Relaxed structures from a DFT study of an ordered alloy with Sb on 1 of 8 N sites in AlN (P63mc); wurtzite structure, neutral Al8N7Sb cell of symmetry P3m1, in shear on (10-10) along [-12-10]

They can include metastable forms, forms that only their symmetry keeps from distorting, and reference structures, such as a clean host or a free molecule. Many lattices were held, and may come from another functional.

The crystal with its guest (Al8N7Sb), relaxed in r2SCAN with the lattice free:
{"group": "P3m1", "cell": {"a": 6.53, "c": 5.23}, "sites": [["Al", "1a", 0, 0, 0.4877], ["Al", "1c", "2/3", "1/3", 0.134], ["Al", "3d", 0.0528, 0.5264, 0.4773], ["Al", "3d", 0.1673, 0.3347, 0.9871], ["N", "1a", 0, 0, 0.1072], ["N", "3d", 0.0218, 0.5109, 0.1212], ["N", "3d", 0.1667, 0.3333, 0.6131], ["Sb", "1c", "2/3", "1/3", 0.6591]]}

The crystal with its guest (8 Al, 7 N and 1 Sb atoms), relaxed in r2SCAN with its shear strain held at 1.4% and its other strains free:
16
Lattice="0.0055 5.2293 0 -3.1853 -0.0003 5.6568 3.3436 -0.0003 5.6568" pbc="T T T"
N -0.077 4.595 1.943
Al -0.223 2.73 2.028
Al 0.042 0.068 3.764
N 0.056 2.024 3.765
Al -1.575 2.734 4.415
N -1.574 4.595 4.591
Al 1.693 2.679 4.715
N 1.692 4.668 4.715
Al 1.726 0.067 6.607
Sb -1.513 1.783 6.599
N 1.738 2.023 6.6
Al -1.531 4.529 6.599
N 0.215 4.596 7.609
Al 0.372 2.736 7.698
Al 0.135 0.066 9.427
N 0.135 2.022 9.433

The crystal with its guest (8 Al, 7 N and 1 Sb atoms), relaxed in r2SCAN with its shear strain held at 3.5% and its other strains free:
16
Lattice="0.0125 5.2278 0 -3.0639 -0.0019 5.662 3.4597 -0.0019 5.662" pbc="T T T"
N -0.033 4.592 1.94
Al -0.171 2.723 2.021
Al 0.117 0.068 3.764
N 0.138 2.023 3.757
Al -1.489 2.732 4.419
N -1.486 4.593 4.596
Al 1.782 2.677 4.721
N 1.781 4.665 4.722
Al 1.866 0.065 6.615
Sb -1.333 1.781 6.599
N 1.894 2.021 6.607
Al -1.381 4.526 6.603
N 0.377 4.593 7.625
Al 0.542 2.738 7.715
Al 0.328 0.061 9.44
N 0.336 2.017 9.449

The crystal with its guest (8 Al, 7 N and 1 Sb atoms), relaxed in r2SCAN with its shear strain held at 7% and its other strains free:
16
Lattice="0.0256 5.2221 0 -2.8566 -0.007 5.6801 3.6484 -0.007 5.6801" pbc="T T T"
N 0.044 4.583 1.941
Al -0.079 2.708 2.011
N 0.276 2.018 3.745
Al 0.24 0.066 3.769
Al -1.343 2.726 4.43
N -1.336 4.585 4.612
Al 1.927 2.67 4.745
N 1.925 4.656 4.748
Al 2.096 0.059 6.641
Sb -1.027 1.777 6.598
N 2.155 2.012 6.631
Al -1.124 4.519 6.617
N 0.646 4.583 7.668
Al 0.824 2.734 7.759
Al 0.648 0.05 9.478
N 0.669 2.005 9.489

The crystal with its guest (8 Al, 7 N and 1 Sb atoms), relaxed in r2SCAN with its shear strain held at 10.5% and its other strains free:
16
Lattice="0.0378 5.2126 0 -2.6431 -0.015 5.7095 3.8307 -0.015 5.7095" pbc="T T T"
N 0.125 4.568 1.947
Al 0.017 2.687 2.005
N 0.409 2.007 3.732
Al 0.361 0.061 3.778
Al -1.197 2.717 4.448
N -1.186 4.572 4.637
Al 2.064 2.659 4.788
N 2.064 4.64 4.791
Sb -0.713 1.771 6.594
Al -0.862 4.507 6.637
Al 2.325 0.048 6.683
N 2.414 1.996 6.674
N 0.915 4.567 7.733
Al 1.104 2.724 7.821
Al 0.965 0.034 9.536
N 0.997 1.986 9.546

The crystal with its guest (8 Al, 7 N and 1 Sb atoms), relaxed in r2SCAN with its shear strain held at 14% and its other strains free:
16
Lattice="0.0476 5.1987 0 -2.4228 -0.0223 5.7493 4.0063 -0.0223 5.7493" pbc="T T T"
Al 0.122 2.664 1.998
N 0.214 4.55 1.954
N 0.529 1.988 3.71
Al 0.482 0.053 3.788
Al -1.056 2.706 4.467
N -1.036 4.557 4.667
Al 2.182 2.644 4.856
N 2.196 4.619 4.852
Sb -0.381 1.773 6.581
Al 2.558 0.039 6.745
N 2.676 1.979 6.744
Al -0.589 4.5 6.66
N 1.184 4.549 7.817
Al 1.381 2.711 7.908
Al 1.278 0.019 9.613
N 1.311 1.967 9.628

The crystal with its guest (8 Al, 7 N and 1 Sb atoms), relaxed in r2SCAN with its shear strain held at 17.5% and its other strains free:
16
Lattice="0.0537 5.182 0 -2.1984 -0.0252 5.7976 4.1778 -0.0252 5.7976" pbc="T T T"
Al 0.226 2.644 1.992
N 0.311 4.532 1.957
N 0.632 1.968 3.682
Al 0.603 0.046 3.791
Al -0.922 2.694 4.49
N -0.884 4.541 4.703
Al 2.289 2.63 4.949
N 2.323 4.599 4.923
Sb -0.04 1.79 6.559
Al -0.308 4.502 6.683
Al 2.796 0.032 6.82
N 2.936 1.962 6.839
N 1.452 4.534 7.915
Al 1.651 2.698 8.018
Al 1.589 0.012 9.709
N 1.61 1.953 9.731

The crystal with its guest (8 Al, 7 N and 1 Sb atoms), relaxed in r2SCAN with its shear strain held at 20.12% and its other strains free:
16
Lattice="0.067 5.1727 0 -2.0432 -0.0128 5.8283 4.319 -0.0128 5.8283" pbc="T T T"
Al 0.291 2.639 1.984
N 0.38 4.526 1.95
N 0.692 1.953 3.654
Al 0.686 0.051 3.778
Al -0.813 2.69 4.504
N -0.762 4.54 4.725
Al 2.435 2.646 5.039
N 2.45 4.599 4.979
Sb 0.196 1.819 6.552
Al -0.112 4.522 6.68
Al 2.979 0.046 6.871
N 3.129 1.975 6.894
N 1.665 4.546 7.982
Al 1.85 2.71 8.089
Al 1.828 0.03 9.771
N 1.85 1.968 9.801

The crystal with its guest (8 Al, 7 N and 1 Sb atoms), relaxed in r2SCAN with its shear strain held at 19.25% and its other strains free:
16
Lattice="0.0597 5.1752 0 -2.0929 -0.0198 5.8182 4.2702 -0.0198 5.8182" pbc="T T T"
Al 0.269 2.64 1.988
N 0.356 4.527 1.954
N 0.674 1.958 3.666
Al 0.66 0.047 3.785
Al -0.852 2.69 4.501
N -0.805 4.538 4.718
Al 2.375 2.636 5.003
N 2.402 4.596 4.958
Sb 0.118 1.806 6.553
Al -0.175 4.512 6.685
Al 2.918 0.037 6.853
N 3.065 1.966 6.876
N 1.592 4.537 7.959
Al 1.783 2.701 8.065
Al 1.749 0.019 9.75
N 1.768 1.958 9.777

The crystal with its guest (8 Al, 7 N and 1 Sb atoms), relaxed in PBEsol with its shear strain held at 1.4% and its other strains free:
16
Lattice="0.0063 5.2419 0 -3.1863 -0.0003 5.6585 3.3447 -0.0003 5.6585" pbc="T T T"
N -0.075 4.611 1.942
Al -0.223 2.738 2.029
Al 0.045 0.072 3.767
N 0.062 2.029 3.769
Al -1.576 2.742 4.416
N -1.574 4.611 4.595
Al 1.693 2.688 4.716
N 1.693 4.681 4.716
Al 1.726 0.071 6.606
Sb -1.511 1.768 6.6
N 1.739 2.028 6.595
Al -1.531 4.52 6.601
N 0.213 4.612 7.61
Al 0.374 2.745 7.702
Al 0.132 0.07 9.432
N 0.13 2.027 9.44

The crystal with its guest (8 Al, 7 N and 1 Sb atoms), relaxed in PBEsol with its shear strain held at 3.5% and its other strains free:
16
Lattice="0.0158 5.2405 0 -3.0646 -0.0027 5.6635 3.4606 -0.0027 5.6635" pbc="T T T"
N -0.029 4.607 1.939
Al -0.167 2.731 2.02
Al 0.119 0.072 3.767
N 0.146 2.028 3.76
Al -1.489 2.74 4.419
N -1.484 4.609 4.6
Al 1.78 2.686 4.723
N 1.782 4.678 4.724
Al 1.865 0.068 6.613
Sb -1.327 1.765 6.599
N 1.898 2.025 6.602
Al -1.376 4.517 6.605
N 0.375 4.608 7.625
Al 0.546 2.746 7.72
Al 0.324 0.064 9.444
N 0.331 2.021 9.456

The crystal with its guest (8 Al, 7 N and 1 Sb atoms), relaxed in PBEsol with its shear strain held at 7% and its other strains free:
16
Lattice="0.0329 5.2343 0 -2.8555 -0.0103 5.6838 3.6475 -0.0103 5.6838" pbc="T T T"
N 0.051 4.597 1.942
Al -0.07 2.713 2.01
N 0.286 2.022 3.747
Al 0.243 0.067 3.774
Al -1.341 2.733 4.431
N -1.332 4.599 4.618
Al 1.922 2.676 4.751
N 1.927 4.666 4.753
Al 2.094 0.059 6.642
Sb -1.013 1.758 6.597
N 2.161 2.013 6.629
Al -1.113 4.507 6.621
N 0.647 4.595 7.673
Al 0.831 2.739 7.768
Al 0.644 0.049 9.486
N 0.665 2.003 9.5

The crystal with its guest (8 Al, 7 N and 1 Sb atoms), relaxed in PBEsol with its shear strain held at 10.5% and its other strains free:
16
Lattice="0.0481 5.2244 0 -2.6392 -0.0217 5.7149 3.8273 -0.0217 5.7149" pbc="T T T"
N 0.136 4.58 1.949
Al 0.032 2.69 2.002
N 0.42 2.009 3.731
Al 0.365 0.059 3.785
Al -1.195 2.723 4.447
N -1.179 4.584 4.645
Al 2.052 2.66 4.799
N 2.065 4.646 4.799
Sb -0.688 1.748 6.588
Al -0.842 4.493 6.642
Al 2.323 0.044 6.688
N 2.422 1.993 6.677
N 0.916 4.574 7.74
Al 1.112 2.724 7.836
Al 0.96 0.027 9.548
N 0.991 1.978 9.562

The crystal with its guest (8 Al, 7 N and 1 Sb atoms), relaxed in PBEsol with its shear strain held at 14% and its other strains free:
16
Lattice="0.0594 5.2103 0 -2.4162 -0.0316 5.7555 4.0002 -0.0316 5.7555" pbc="T T T"
Al 0.138 2.666 1.995
N 0.23 4.561 1.955
N 0.54 1.989 3.71
Al 0.487 0.048 3.794
Al -1.054 2.71 4.467
N -1.026 4.566 4.676
Al 2.164 2.641 4.871
N 2.194 4.623 4.861
Sb -0.351 1.748 6.57
Al 2.556 0.03 6.749
N 2.682 1.972 6.749
Al -0.559 4.483 6.665
N 1.184 4.553 7.825
Al 1.388 2.708 7.927
Al 1.272 0.009 9.628
N 1.302 1.955 9.646

The crystal with its guest (8 Al, 7 N and 1 Sb atoms), relaxed in PBEsol with its shear strain held at 17.5% and its other strains free:
16
Lattice="0.0645 5.1939 0 -2.192 -0.0371 5.8 4.172 -0.0371 5.8" pbc="T T T"
Al 0.237 2.647 1.991
N 0.325 4.543 1.957
N 0.648 1.97 3.688
Al 0.612 0.039 3.798
Al -0.921 2.696 4.492
N -0.874 4.549 4.711
N 2.32 4.602 4.927
Al 2.272 2.625 4.954
Sb -0.02 1.76 6.55
Al -0.275 4.48 6.685
Al 2.796 0.019 6.816
N 2.939 1.954 6.835
N 1.451 4.534 7.915
Al 1.656 2.69 8.027
Al 1.587 -0.004 9.715
N 1.605 1.936 9.74

The crystal with its guest (8 Al, 7 N and 1 Sb atoms), relaxed in PBEsol with its shear strain held at 15.75% and its other strains free:
16
Lattice="0.0636 5.2017 0 -2.3035 -0.0346 5.7787 4.0855 -0.0346 5.7787" pbc="T T T"
Al 0.19 2.656 1.992
N 0.279 4.551 1.956
N 0.595 1.979 3.698
Al 0.55 0.043 3.797
Al -0.987 2.704 4.478
N -0.949 4.558 4.694
Al 2.217 2.631 4.916
N 2.257 4.611 4.896
Sb -0.182 1.754 6.559
Al -0.415 4.481 6.675
Al 2.675 0.024 6.785
N 2.812 1.962 6.794
N 1.318 4.543 7.872
Al 1.523 2.699 7.98
Al 1.429 0.002 9.673
N 1.453 1.945 9.695

The crystal with its guest (8 Al, 7 N and 1 Sb atoms), relaxed in PBEsol with its shear strain held at 22.75% and its other strains free:
16
Lattice="0.0929 5.1784 0 -1.8849 -0.0089 5.8596 4.459 -0.0089 5.8596" pbc="T T T"
N 0.462 4.537 1.939
Al 0.352 2.646 1.976
N 0.769 1.941 3.628
Al 0.78 0.05 3.763
Al -0.694 2.69 4.52
N -0.622 4.547 4.751
N 2.587 4.612 5.046
Al 2.601 2.67 5.14
Sb 0.425 1.818 6.545
Al 0.119 4.521 6.673
Al 3.159 0.052 6.914
N 3.316 1.99 6.936
N 1.876 4.565 8.049
Al 2.039 2.719 8.165
Al 2.073 0.038 9.837
N 2.096 1.972 9.873

The crystal with its guest (8 Al, 7 N and 1 Sb atoms), relaxed in PBEsol with its shear strain held at 21% and its other strains free:
16
Lattice="0.0718 5.1817 0 -1.9785 -0.0302 5.8357 4.3546 -0.0302 5.8357" pbc="T T T"
Al 0.315 2.643 1.992
N 0.411 4.536 1.956
N 0.748 1.958 3.668
Al 0.733 0.041 3.79
Al -0.781 2.686 4.519
N -0.719 4.541 4.74
Al 2.434 2.633 5.03
N 2.466 4.595 4.985
Sb 0.275 1.782 6.545
Al -0.005 4.49 6.689
Al 3.042 0.027 6.872
N 3.19 1.958 6.897
N 1.722 4.534 7.988
Al 1.917 2.69 8.105
Al 1.909 0.002 9.782
N 1.925 1.938 9.814

The crystal with its guest (8 Al, 7 N and 1 Sb atoms), relaxed in PBEsol with its shear strain held at 22.32% and its other strains free:
16
Lattice="0.0811 5.1786 0 -1.9027 -0.0209 5.85 4.4281 -0.0209 5.85" pbc="T T T"
N 0.447 4.535 1.949
Al 0.342 2.643 1.986
N 0.777 1.95 3.65
Al 0.774 0.045 3.778
Al -0.72 2.687 4.524
N -0.652 4.542 4.748
N 2.54 4.601 5.018
Al 2.53 2.648 5.084
Sb 0.384 1.798 6.544
Al 0.092 4.503 6.682
Al 3.132 0.038 6.897
N 3.283 1.972 6.919
N 1.831 4.546 8.022
Al 2.011 2.701 8.138
Al 2.032 0.017 9.813
N 2.052 1.951 9.847

The crystal with its guest (8 Al, 7 N and 1 Sb atoms), relaxed in PBEsol with its shear strain held at 21.88% and its other strains free:
16
Lattice="0.0768 5.1794 0 -1.9275 -0.0257 5.845 4.4031 -0.0257 5.845" pbc="T T T"
Al 0.333 2.642 1.989
N 0.434 4.535 1.952
N 0.769 1.953 3.658
Al 0.76 0.043 3.783
Al -0.741 2.686 4.523
N -0.676 4.541 4.746
N 2.513 4.597 5.005
Al 2.493 2.641 5.061
Sb 0.347 1.791 6.544
Al 0.061 4.496 6.687
Al 3.102 0.032 6.887
N 3.252 1.965 6.912
N 1.794 4.539 8.009
Al 1.98 2.694 8.126
Al 1.991 0.009 9.802
N 2.009 1.944 9.835

The crystal with its guest (8 Al, 7 N and 1 Sb atoms), relaxed in RPBE with its shear strain held at 1.4% and its other strains free:
16
Lattice="0.0054 5.3028 0 -3.2268 -0.0004 5.7302 3.3872 -0.0004 5.7302" pbc="T T T"
N -0.078 4.661 1.968
Al -0.227 2.769 2.055
Al 0.043 0.071 3.814
N 0.059 2.051 3.815
Al -1.596 2.773 4.471
N -1.594 4.662 4.652
Al 1.715 2.721 4.776
N 1.715 4.735 4.776
Al 1.748 0.07 6.693
Sb -1.532 1.801 6.684
N 1.761 2.05 6.683
Al -1.552 4.584 6.685
N 0.216 4.662 7.707
Al 0.378 2.776 7.799
Al 0.136 0.068 9.549
N 0.134 2.049 9.557

The crystal with its guest (8 Al, 7 N and 1 Sb atoms), relaxed in RPBE with its shear strain held at 3.5% and its other strains free:
16
Lattice="0.0137 5.3014 0 -3.1037 -0.0023 5.7357 3.5047 -0.0023 5.7357" pbc="T T T"
Al -0.172 2.762 2.047
N -0.032 4.658 1.965
Al 0.118 0.071 3.814
N 0.143 2.049 3.807
Al -1.508 2.771 4.475
N -1.504 4.659 4.657
Al 1.806 2.718 4.783
N 1.805 4.732 4.784
Al 1.888 0.067 6.701
Sb -1.348 1.799 6.684
N 1.92 2.047 6.69
Al -1.399 4.581 6.689
N 0.38 4.66 7.723
Al 0.552 2.778 7.817
Al 0.331 0.063 9.563
N 0.339 2.044 9.574

The crystal with its guest (8 Al, 7 N and 1 Sb atoms), relaxed in RPBE with its shear strain held at 7% and its other strains free:
16
Lattice="0.0285 5.2959 0 -2.8935 -0.0083 5.7544 3.6956 -0.0083 5.7544" pbc="T T T"
Al -0.077 2.745 2.037
N 0.046 4.648 1.966
Al 0.241 0.068 3.82
N 0.284 2.044 3.794
Al -1.358 2.765 4.486
N -1.352 4.65 4.673
Al 1.953 2.711 4.808
N 1.953 4.721 4.81
Al 2.119 0.06 6.728
Sb -1.035 1.793 6.682
N 2.185 2.037 6.716
Al -1.14 4.573 6.703
N 0.655 4.649 7.768
Al 0.839 2.774 7.861
Al 0.654 0.05 9.601
N 0.677 2.03 9.614

The crystal with its guest (8 Al, 7 N and 1 Sb atoms), relaxed in RPBE with its shear strain held at 10.5% and its other strains free:
16
Lattice="0.0433 5.286 0 -2.6771 -0.0179 5.7855 3.8802 -0.0179 5.7855" pbc="T T T"
Al 0.023 2.723 2.031
N 0.131 4.632 1.974
Al 0.363 0.062 3.831
N 0.419 2.031 3.779
Al -1.21 2.756 4.503
N -1.198 4.636 4.699
Al 2.093 2.699 4.854
N 2.097 4.703 4.856
Sb -0.712 1.786 6.677
Al -0.873 4.56 6.726
Al 2.35 0.048 6.773
N 2.45 2.019 6.762
N 0.929 4.63 7.836
Al 1.125 2.762 7.928
Al 0.975 0.031 9.663
N 1.009 2.008 9.676

The crystal with its guest (8 Al, 7 N and 1 Sb atoms), relaxed in RPBE with its shear strain held at 14% and its other strains free:
16
Lattice="0.0557 5.2721 0 -2.4544 -0.0275 5.8265 4.0585 -0.0275 5.8265" pbc="T T T"
Al 0.13 2.698 2.023
N 0.224 4.612 1.98
Al 0.484 0.052 3.842
N 0.539 2.01 3.757
Al -1.065 2.743 4.522
N -1.044 4.619 4.73
Al 2.215 2.683 4.925
N 2.233 4.68 4.917
Sb -0.372 1.785 6.662
Al -0.595 4.551 6.749
Al 2.584 0.036 6.836
N 2.715 1.998 6.835
N 1.204 4.608 7.923
Al 1.407 2.746 8.018
Al 1.292 0.013 9.744
N 1.327 1.986 9.76

The crystal with its guest (8 Al, 7 N and 1 Sb atoms), relaxed in RPBE with its shear strain held at 19.25% and its other strains free:
16
Lattice="0.0747 5.2489 0 -2.1266 -0.0173 5.8956 4.3323 -0.0173 5.8956" pbc="T T T"
Al 0.278 2.675 2.009
N 0.371 4.59 1.975
N 0.678 1.979 3.705
Al 0.659 0.052 3.833
Al -0.855 2.73 4.553
N -0.806 4.604 4.781
N 2.457 4.664 5.028
Al 2.439 2.688 5.089
Sb 0.135 1.828 6.638
Al -0.181 4.573 6.762
Al 2.95 0.044 6.948
N 3.111 1.998 6.967
N 1.626 4.608 8.07
Al 1.817 2.749 8.178
Al 1.769 0.025 9.882
N 1.796 1.99 9.913

The crystal with its guest (8 Al, 7 N and 1 Sb atoms), relaxed in RPBE with its shear strain held at 17.5% and its other strains free:
16
Lattice="0.0654 5.2559 0 -2.2309 -0.0273 5.874 4.236 -0.0273 5.874" pbc="T T T"
Al 0.234 2.679 2.015
N 0.323 4.594 1.981
N 0.639 1.989 3.727
Al 0.604 0.048 3.843
Al -0.928 2.733 4.544
N -0.888 4.605 4.765
Al 2.339 2.675 5.024
N 2.37 4.663 4.988
Sb -0.027 1.806 6.642
Al -0.313 4.558 6.767
Al 2.826 0.033 6.911
N 2.98 1.987 6.927
N 1.48 4.598 8.021
Al 1.682 2.739 8.127
Al 1.608 0.011 9.838
N 1.635 1.978 9.863

The crystal with its guest (8 Al, 7 N and 1 Sb atoms), relaxed in RPBE with its shear strain held at 16.15% and its other strains free:
16
Lattice="0.0619 5.2621 0 -2.3152 -0.0295 5.8561 4.1657 -0.0295 5.8561" pbc="T T T"
Al 0.197 2.685 2.018
N 0.285 4.6 1.982
N 0.604 1.997 3.739
Al 0.559 0.048 3.844
Al -0.981 2.737 4.535
N -0.948 4.609 4.753
Al 2.285 2.675 4.983
N 2.314 4.668 4.96
Sb -0.157 1.795 6.648
Al -0.419 4.552 6.762
Al 2.732 0.031 6.883
N 2.879 1.988 6.894
N 1.372 4.6 7.984
Al 1.577 2.739 8.086
Al 1.486 0.008 9.802
N 1.516 1.977 9.823
